Q: What does r²SCAN+U give for xanthiosite (Ni₃(AsO₄)₂) [#14]?
A: The slope of Eg versus pressure is 8.0 meV/GPa, the calculated band gap volume deformation potential is -1.07 eV, the calculated logarithmic volume derivative of the minimum direct bandgap is -1.05 eV, the logarithmic volume derivative of the magnetic moment is 0.03 and the incompressibility K is 134 GPa.

Task: estimate the DFT (r2SCAN) result for double perovskite Ba₂ScSbO₆.
Answer: slope of Eg versus pressure 59.6 meV/GPa, calculated band gap volume deformation potential -9.17 eV, calculated logarithmic volume derivative of the minimum direct bandgap -9.21 eV and incompressibility K 154 GPa

Task: estimate the r²SCAN+rVV10 result for Bi₂WO₄(TeO₃)₂ [#15].
Answer: slope of Eg versus pressure -61.1 meV/GPa, calculated band gap volume deformation potential 3.72 eV, calculated logarithmic volume derivative of the minimum direct bandgap 3.19 eV and incompressibility K 60.9 GPa

Q: What does DFT (r2SCAN) give for Ba₂Cu₂GaF₁₂ [#2]?
A: The slope of Eg versus pressure is -2.1 meV/GPa, the calculated band gap volume deformation potential is 0.14 eV, the calculated logarithmic volume derivative of the minimum direct bandgap is 0.19 eV, the logarithmic volume derivative of the magnetic moment is 0.03 and the incompressibility K is 64.7 GPa.

Q: What does r²SCAN+rVV10 give for C₉H₁₀O₂ [#4]?
A: The slope of Eg versus pressure is -92.3 meV/GPa, the calculated band gap volume deformation potential is 1.12 eV, the calculated logarithmic volume derivative of the minimum direct bandgap is 1.36 eV and the incompressibility K is 12.2 GPa.

Task: estimate the DFT (r2SCAN) result for CaC₂O₄ [#53].
Answer: slope of Eg versus pressure -14.7 meV/GPa, calculated band gap volume deformation potential 0.76 eV, calculated logarithmic volume derivative of the minimum direct bandgap 0.73 eV and incompressibility K 51.3 GPa

Task: estimate the DFT (r2SCAN) result for Rb₄SnO₄ [#2].
Answer: slope of Eg versus pressure 84.0 meV/GPa, calculated band gap volume deformation potential -2.79 eV, calculated logarithmic volume derivative of the minimum direct bandgap -2.91 eV and incompressibility K 33.3 GPa

Task: estimate the DFT (r2SCAN) result for garnet Li₃Nd₃W₂O₁₂ (remark: 4f levels left out).
Answer: slope of Eg versus pressure 19.3 meV/GPa, calculated band gap volume deformation potential -2.61 eV, calculated logarithmic volume derivative of the minimum direct bandgap -2.81 eV and incompressibility K 135 GPa